Calculated properties

We ran HSE on a neutral Pd-on-Zn antisite in ScPdAuZn in F-43m (32-atom cell) and found that its density of states within about 0.4 eV of the Fermi level is 0.393 states/eV per atom.
We ran vdW-DF-cx on LuTeH in P-6m2 and found that its bulk modulus is 73 GPa.
We ran GGA-PBEsol on Co substituting for Fe (Co(Fe)) (next to 8 Fe and 4 Ni) in NiPt2Fe6Mn in P4mm (3.33% Co doping) (remark: doubtful) and found that its density of states within about 0.4 eV of the Fermi level is 1.044 states/eV per atom, its spin polarisation near the Fermi level is -23.11 %, its net spin moment of the cell is 79.06 μB and its largest spin moment on one atom is 2.890 μB.
We ran r²SCAN on TiTaO4 in P21/c and found that its density of states within about 0.4 eV of the Fermi level is 0.222 states/eV per atom, its spin polarisation near the Fermi level is 79.72 % and its largest spin moment on one atom is 0.694 μB.